Computed values

rev-vdW-DF2//r²SCAN+rVV10 predicts that the reaction Mo(CO)6 → Mo(CO)5* + CO at a full inhibitor layer of butyl(dimethylamino)dimethylsilane (bound by SiMe2(nBu)(NMe2) + H* → SiC6H15* + C2H7N; 2.7 per nm²) on amorphous Al2O3 film surface with an areal OH density of 7.2/nm² (1.11 nm² periodic slab model) (remark: not checked against measurements; from a constrained structure, not a true saddle; one patch of a glass that a learned potential made; the slab has a lower form) has a ΔE‡ relative to the separated reactants of 5.50 eV and an activation barrier from the adsorbed state of 5.88 eV.
ωB97M-V//r²SCAN+rVV10 predicts that the reaction Mo(cht)(CO)3 → Mo(cht)(CO)2* + CO (Mo(cht)(CO)3 = tricarbonyl(cycloheptatriene)molybdenum) at a full inhibitor layer of trimethoxy(propyl)silane (bound by Si(nPr)(OMe)3 + H* → SiC5H13O2* + CH4O; 2.8 per nm²), less one molecule per cell, on amorphous SiO2 film surface with an areal OH density of 4.1/nm² (1.45 nm² periodic slab model) (remark: not checked against measurements; from a constrained structure, not a true saddle; one patch of a glass that a learned potential made; the slab has a lower form) has a ΔE‡ relative to the separated reactants of 0.24 eV, an activation barrier from the adsorbed state of 1.27 eV and a change in transition-state energy due to the inhibitor (inhibited − uninhibited, most favorable site on each) of -0.11 eV.